DFT results

We ran PBEsol on In$_{3}$Ga$_{2}$P$_{4}$Sb (R3m, #160) and found that its lowest Γ-point phonon frequency excluding acoustic modes (imaginary reported as negative) is 26.97 cm⁻¹.